First-principles data

intermetallic ZrAu [P4/nmm] was studied in PET-OMAD-S (machine-learned potential) (remark: without LO-TO splitting), where its top optical phonon equals 206 cm⁻¹.
the cesium platinum telluride Cs2Pt3Te4 [Fmmm] was studied in PBEsol (remark: without LO-TO splitting), where its top optical phonon equals 193 cm⁻¹.